Calculated properties

Zr2NbGe2 (P4/mbm) was studied in r2SCAN, for the best-conducting or the mean polarisation (remark: above a zero of ε1 at 0.74 eV that is too damped to count), where its lowest plasmon energy ħω_p (highest-conductivity or averaged polarization) equals 18.33 eV. Within r2SCAN, for the best-conducting or the mean polarisation, CoSnSi (F-43m) (remark: above a zero of ε1 at 1.46 eV that is too damped to count) is found to have a lowest plasmon energy ħω_p (highest-conductivity or averaged polarization) of 17.00 eV. GeTe2 (P-3m1) (wavelength: 633, thickness: 10) was studied in r2SCAN, for the best-conducting or the mean polarisation, where its lowest plasmon energy ħω_p (highest-conductivity or averaged polarization) equals 6.10 eV. Within r2SCAN, for the best-conducting or the mean polarisation, Ba3O (P6_3/mcm) (remark: above a zero of ε1 at 1.26 eV that is too damped to count) is found to have a lowest plasmon energy ħω_p (highest-conductivity or averaged polarization) of 3.33 eV. Within r2SCAN, for the best-conducting or the mean polarisation, Mg3Au2In (P-3m1) is found to have a lowest plasmon energy ħω_p (highest-conductivity or averaged polarization) of 11.70 eV. Within r2SCAN, for the best-conducting or the mean polarisation, AuGeTe (Pmn2_1) (wavelength: 633, thickness: 10) is found to have a lowest plasmon energy ħω_p (highest-conductivity or averaged polarization) of 1.10 eV. Within r2SCAN+rVV10, for the best-conducting or the mean polarisation, CoTi6N4 (Cmcm) (remark: above a zero of ε1 at 1.92 eV that is too damped to count) is found to have a lowest plasmon energy ħω_p (highest-conductivity or averaged polarization) of 12.30 eV. Within PBEsol, for the best-conducting or the mean polarisation, hexagonal Pd2Ge (wavelength: 555, thickness: 200) (remark: above a zero of ε1 at 1.08 eV that is too damped to count) is found to have a lowest plasmon energy ħω_p (highest-conductivity or averaged polarization) of 15.25 eV. Ca2Au3Ga2 (Cmcm) was studied in r2SCAN, for the best-conducting or the mean polarisation (remark: above a zero of ε1 at 2.15 eV that is too damped to count), where its lowest plasmon energy ħω_p (highest-conductivity or averaged polarization) equals 11.96 eV. Ta6S (P-1) was studied in r2SCAN, for the best-conducting or the mean polarisation (remark: above a zero of ε1 at 0.12 eV that is too damped to count), where its lowest plasmon energy ħω_p (highest-conductivity or averaged polarization) equals 21.94 eV. Sb3Te2 (R-3m) was studied in r2SCAN, for the best-conducting or the mean polarisation (remark: above a zero of ε1 at 0.91 eV that is too damped to count), where its lowest plasmon energy ħω_p (highest-conductivity or averaged polarization) equals 16.46 eV. Within r2SCAN, for the best-conducting or the mean polarisation, Zr5Bi (Cmmm) (remark: above a zero of ε1 at 1.73 eV that is too damped to count) is found to have a lowest plasmon energy ħω_p (highest-conductivity or averaged polarization) of 16.42 eV. La4InSb2 (I-42d) was studied in r2SCAN+rVV10, for the best-conducting or the mean polarisation (remark: above a zero of ε1 at 1.41 eV that is too damped to count), where its lowest plasmon energy ħω_p (highest-conductivity or averaged polarization) equals 12.75 eV. Ti4Pd15Au (P4/mmm) was studied in r2SCAN, for the best-conducting or the mean polarisation (remark: above a zero of ε1 at 0.57 eV that is too damped to count), where its lowest plasmon energy ħω_p (highest-conductivity or averaged polarization) equals 8.97 eV. InSnBi (Pnma) was studied in r2SCAN+rVV10, for the best-conducting or the mean polarisation, where its lowest plasmon energy ħω_p (highest-conductivity or averaged polarization) equals 12.59 eV. Within r2SCAN, for the best-conducting or the mean polarisation, YMgO (Cmce) (remark: above a zero of ε1 at 0.33 eV that is too damped to count) is found to have a lowest plasmon energy ħω_p (highest-conductivity or averaged polarization) of 4.18 eV.